DFT results

formula  symmetry  case  theory  result
SiHBr3  P63  at 2 GPa  vdW-DF2  volume 27 Å³/atom
La2OsFeSi4  Amm2  -  r²SCAN  density of states within about 0.2 eV of the Fermi level 0.512 states/eV per atom
Ca2Ta3O8  C2/m  -  r²SCAN  volume 13 Å³/atom
FeCoRuGe  P3m1  P3m1 order with 67% unlike pairs  HISS  calculated band gap 0.0 eV